Task: estimate the DFT (PBEsol) result for an Ir_Be center in wurtzite-derived BeSiN2 (1 in every 8 substituted).
Answer: computed gap between filled and empty levels 0.316 eV

Q: What does r2SCAN+rVV10 give for a P_As center in trigonal Sn2As2Te5 (#164) (25% P substitution)?
A: The computed gap between filled and empty levels is 0.112 eV.

Task: estimate the HSE06 hybrid DFT result for a Zn_Si center in orthorhombic ZrPdSi (#62) (25% Zn substitution) (remark: doubtful: the cell isn't fully relaxed).
Answer: computed gap between filled and empty levels 0.000 eV

Task: estimate the DSH result for an Al_Mg center in monoclinic MgBrAt (#12) (1 in every 12 substituted).
Answer: computed gap between filled and empty levels 1.833 eV, net spin moment of the cell 1 μB and largest spin moment on one atom 0.321 μB

Task: estimate the DD-r2SCANH result for a S_O center (site 5 of 5) in triclinic H2CuSeO5 (#2) (1 in every 20 substituted).
Answer: computed gap between filled and empty levels 4.192 eV, net spin moment of the cell 4 μB and largest spin moment on one atom 0.829 μB

Task: estimate the HSE06 hybrid DFT result for a Bi_Ta center in a sheet of TaTe2 (1 in every 12 substituted).
Answer: computed gap between filled and empty levels 0.000 eV

Q: What does r2SCAN50 give for a Va_Al^× center (site 1 of 3) in rhombohedral InGa3Al3N7 (#160) (42-atom supercell)?
A: The computed gap between filled and empty levels is 3.000 eV, the net spin moment of the cell is 3 μB and the largest spin moment on one atom is 0.713 μB.

Task: estimate the MN15 result for a Va_Ta^× center (8-fold site) in monoclinic MgTiTa2O8 (#5) (48-atom supercell).
Answer: computed gap between filled and empty levels 3.468 eV, net spin moment of the cell 1 μB and largest spin moment on one atom 0.695 μB

Q: What does r2SCAN0 give for rhombohedral NaSc2BiO6 (#146)?
A: The computed gap between filled and empty levels is 4.284 eV.

Q: What does vdW-DF-C09 give for a Ge_Si^× center in tetragonal ordered Sn0.25Si0.25Ge0.5 (#115) (32-atom supercell)?
A: The computed gap between filled and empty levels is 0.000 eV.

Task: estimate the DFT (PBEsol) result for a Va_S^× center (site 2 of 2) in orthorhombic Pb2CdS3 (#71) (30-atom supercell).
Answer: computed gap between filled and empty levels 0.000 eV

Q: What does r2SCAN meta-GGA give for a S_Sn^× center (next to 3 S and 3 Te) in monoclinic TiSn3S4Te4 (#8) (24-atom supercell)?
A: The computed gap between filled and empty levels is 0.000 eV.

Q: What does DD-r2SCANH give for a Va_Br^× center (site 3 of 4) in orthorhombic MoBr3 (#59) (32-atom supercell)?
A: The computed gap between filled and empty levels is 2.296 eV, the net spin moment of the cell is 1 μB and the largest spin moment on one atom is 2.262 μB.

Task: estimate the DD-r2SCANH result for a P_O center in triclinic Na2Ba2UO2S4 (#2) (1 in every 6 substituted).
Answer: computed gap between filled and empty levels 1.907 eV, net spin moment of the cell 1 μB and largest spin moment on one atom 0.908 μB

Q: What does DFT-LDA give for a Cl_Se center in α-SnSe (#62) (25% Cl substitution)?
A: The computed gap between filled and empty levels is 0.000 eV.

Q: What does B1WC give for a Ti_Sc center in B2 ScCo (1 in every 16 substituted) (remark: doubtful: the moment doesn't fit the electron count, so bands are partly filled on this k-mesh)?
A: The computed gap between filled and empty levels is 0.000 eV, the net spin moment of the cell is 2.5 μB and the largest spin moment on one atom is 1.142 μB.

Task: estimate the HSE12s result for a Si_P center in monoclinic MgSnP2O8 (#12) (1 in every 6 substituted).
Answer: computed gap between filled and empty levels 2.997 eV, net spin moment of the cell 1 μB and largest spin moment on one atom 0.740 μB

Task: estimate the HSE06 hybrid DFT result for a Va_I^× center in tetragonal Ac3O4I (#123) (32-atom supercell).
Answer: computed gap between filled and empty levels 0.000 eV

Q: What does HISS give for a Se_Br center (5-fold site) in tetragonal K2NiBr5 (#107) (1 in every 20 substituted)?
A: The computed gap between filled and empty levels is 1.046 eV, the net spin moment of the cell is 3 μB and the largest spin moment on one atom is 1.352 μB.

Task: estimate the AM05 result for a Va_Co^× center in orthorhombic MgCoCuO4 (#74) (28-atom supercell) (remark: doubtful: the moment doesn't fit the electron count, so bands are partly filled on this k-mesh).
Answer: computed gap between filled and empty levels 0.000 eV

Task: estimate the HSE06+D3(BJ) result for a Hf_i^× center in monoclinic Hf5S6Se2Te2 (#8) (30-atom supercell).
Answer: computed gap between filled and empty levels 0.000 eV

Task: estimate the vdW-DF-cx result for a Va_As^× center (site 5 of 7) in rhombohedral InGa5AlAs7 (#160) (42-atom supercell).
Answer: computed gap between filled and empty levels 0.000 eV

Task: estimate the DFT (PBEsol) result for Ga substituting for In (site 6 of 8) in In2AsSb (Cm) (1 in 24).
Answer: computed gap between filled and empty levels 0.000 eV

Q: What does DFT (PBEsol) give for a Va_P^× center (site 2 of 3) in rhombohedral ordered GaP0.75Sb0.25 (#160) (32-atom supercell)?
A: The computed gap between filled and empty levels is 0.000 eV.